| formula | system | method | remark | log10 of the reverse rate constant in s⁻¹ at 250 °C | log10(r_fwd / s⁻¹) per site at 250 °C, reverse reaction neglected |
|---|---|---|---|---|---|
| pristine W(110) | reaction HfCl4 → HfCl3* + Cl* at a full inhibitor layer of butanoic acid (bound by nPrCOOH → C4H7O* + O* + ½ H2; 4.0 per nm²), less one molecule per cell,, 1.48 nm² cell, gas at 10 Pa | transition-state theory on r2SCAN+rVV10 | not checked against measurements; from a constrained structure, not a true saddle; the inhibitors move aside, over an unknown barrier; with estimated vibrations | 12.5 | 4.1 |